Formula & System & Theory & Remark & Ground-state O partial charge from intrinsic atomic orbitals [e] \\
\hline
amorphous HfO2 on amorphous SiO2 & O atom (bonded to 1 Si at 1.59 Å and 1 Hf at 2.08 Å with an angle of 131°; 2.5 Å from the defect's centre; 0.5 Å into the amorphous SiO2 from the interface) at interstitial H (charge -1; 0.4 Å into the amorphous SiO2 from the interface) in a stack & hybrid DFT (HSE06) & one small model of the interface; includes a wider rearrangement of the stack & -0.91 \\
a-HfO2 on a-In3GaZn2O8 & O atom (bonded to 1 Al at 1.88 Å, 1 Zn at 1.94 Å and 1 In at 2.11 Å; bonded to the added Al; 1.3 Å into the amorphous In3GaZn2O8 from the interface) at Al on In's site with added H (charge +1; 0.6 Å into the amorphous In3GaZn2O8 from the interface) in a stack & hybrid DFT (HSE06) & one small model of the interface & -0.99 \\